Simulation summary

With r²SCAN with HSE06 band edges, we obtain for a vacant Al site in GaAlO3 (Pna2_1, No. 33) (on the 4a site, fractional coordinates 0.19, 0.16, 0.41) a 0–0 transition energy for electron capture starting from charge state -2 of 2.16 eV, a relaxation energy for electron capture in charge state -2 of 1.42 eV, a mean phonon energy ħω for electron capture at q = -2 of 68 meV, a Huang–Rhys factor (lower bound) for electron capture in the -2 charge state of 20.9 and a classical barrier height Eb for radiationless electron capture at defect charge -2 of 0.10 eV.
With hybrid DFT (HSE06), we obtain for an As-on-Al antisite defect in AlAs a zero-phonon line energy E_ZPL for capture of a hole by the defect with charge 0 of 1.15 eV, a structural relaxation energy after a defect of charge 0 captures a hole of 0.20 eV, an avg. phonon energy (h⁺ capture at q = 0) of 38 meV, a lower limit of the Huang-Rhys parameter for hole capture at q = 0 of 5.3, a classical activation barrier to radiationless hole capture at a centre of charge 0 of 1.14 eV and a PL peak position for radiative hole capture by the 0 charge state of 0.95 eV.